Calculated properties

Formula & Symmetry & System & Functional & Remark & Result \\
\hline
α-cristobalite SiO2(101) surface with 4.9 single silanol groups per nm² & - & band of the antisymmetric C-H stretch of CH3 bonded to N (the higher in wavenumber of 2 such; 5 modes per cell) at the reacting site after the step O-H* + HfCp(NMe2)3 → O-Hf(NMe2)3* + CpH, 1.6 nm² cell & r2SCAN+rVV10 & such values missed their lab check in r2SCAN+rVV10; the product may have lower forms & ω_harm (intensity-weighted mean) 3070 1/cm; anharmonic frequency (Morse estimate) 2934 1/cm; harmonic freq. (deuterated, H → D) 2271 1/cm \\
clean (110) surface of molybdenum & - & band of the rock of CH3 bonded to N (mixed with the antisymmetric N-C stretch of CH3 bonded to N; the 4th highest in wavenumber of 4 such; one mode per cell) at the reacting site before the step NMe2* + H* → HNMe2 (earlier: HNMe2 dissociates at a bond to H), 1.1 nm² cell & rev-vdW-DF2 & such values missed their lab check in r2SCAN+rVV10 & band position (harmonic approximation) 995 1/cm \\
wurtzite AlN & P63mc & Zr-N pair (Zr_Al–N_i), charge -2, Cs symmetry, local vibrational mode: the 2nd highest of 3, mostly of atoms other than the defect's N & RPBE at r2SCAN's lattice & - & ω_harm (72-site cell, 1 k-point) 999 1/cm \\
fully H-covered Ge(111) surface (one terminal H per first-layer Ge) & - & band of the Mo-Cl stretch of Cl bonded to Mo (mixed with the skeletal bend at Mo bonded to Cl, Ge and two O; one mode per cell) at the reacting site after the step Ge-H* + MoO2Cl2 → Ge-MoO2Cl* + HCl, 1.2 nm² cell & GGA-PBEsol & the product may have lower forms & band position (harmonic approximation) 435 1/cm \\
hydroxylated (1-102) face of α-Al2O3 with 4.1 singly coordinated and 4.1 multiply coordinated OH groups per nm² & - & band of the rock of CH3 bonded to Si (the highest in wavenumber of 3 such; 3 modes per cell) at the reacting site after the step O-H* + SiMe3(NMe2) → O-SiMe3* + HNMe2, 1.2 nm² cell & rev-vdW-DF2 & such values missed their lab check in r2SCAN+rVV10; the product may have lower forms & ω_harm (intensity-weighted mean) 835 1/cm \\
zinc-blende AlAs & F-43m & C-vacancy pair (C_As–V_As), charge 0, Cs symmetry, local vibrational mode: the 4th highest of 11 found about its light atoms, mostly of atoms other than the defect's C & r²SCAN & the defect has a further local mode, which wasn't calculated; may lie within the host's longitudinal optical band & harmonic wavenumber ν̃ 417 1/cm \\
bixbyite In2O3 & - & Ti-O pair (Ti_In–O_i), charge -1, C1 symmetry, local vibrational mode: the 3rd highest of 4 & HSE06 at r2SCAN's lattice & its lab check passed, but had no case like this & harmonic wavenumber ν̃ 687 1/cm \\
amorphous InGaZnO4 with 6.9 OH per nm² & - & band of the bend of OH bonded to Ga and In (the highest in wavenumber of 3 such; one mode per cell) at the reacting site after the step O-H* + O-SiH2(NEt2)* → (O)2SiH2* + HNEt2 (earlier: SiH2(NEt2)2 binds at O-H and loses NEt2 as HNEt2), 1.2 nm² cell & GGA-PBEsol & such values missed their lab check in r2SCAN+rVV10; one small patch, and a learned potential made the glass; the product may have lower forms & band position (harmonic approximation) 1094 1/cm \\
β-Si3N4(0001) with 6.0 NH2 and 6.0 NH per nm² & - & band of the bend of NH bonded to two Si (the highest in wavenumber of 4 such; one mode per cell) at the reacting site after the step N-H* + SiCl4 → N-SiCl3* + HCl, 1.5 nm² cell & GGA-PBEsol & such values missed their lab check in r2SCAN+rVV10; the product may have lower forms & band position (harmonic approximation) 1258 1/cm \\
H-terminated diamond(111) (one H per surface C atom) & - & band of the symmetric N-C stretch of CH3 bonded to N (mixed with the motion of the slab's own bonds; 4 modes per cell) at the reacting site after the step C-H* + Hf(NMe2)4 → C-Hf(NMe2)3* + HNMe2, 0.9 nm² cell & rev-vdW-DF2 & the product may have lower forms; less sure, as it couples to atoms that were held & ω_harm (intensity-weighted mean) 945 1/cm \\
hydroxylated (-111)-oriented monoclinic HfO2 surface with 2.3 × 10¹⁴ terminal and 2.3 × 10¹⁴ bridging OH per cm² & - & band of the Si-O stretch of O bonded to three Hf and Si (mixed with the Hf-O stretch of O bonded to Hf and Si; one mode per cell) at the reacting site after the step O-H* + Si(nPr)Cl3 → O-Si(nPr)Cl2* + HCl, 1.3 nm² cell & r2SCAN+rVV10 & such values missed their lab check in r2SCAN+rVV10; the product may have lower forms & band position (harmonic approximation) 596 1/cm; harmonic freq. (deuterated, H → D) 586 1/cm \\
4H-SiC & P63mc & Si-vacancy pair (Si_C–V_C), 4H polytype, charge +1, C1 symmetry, local vibrational mode: the 2nd highest of 2, in a phonon gap & HSE06 at r2SCAN's lattice & its lab check passed, but had no case like this & harmonic wavenumber ν̃ 649 1/cm \\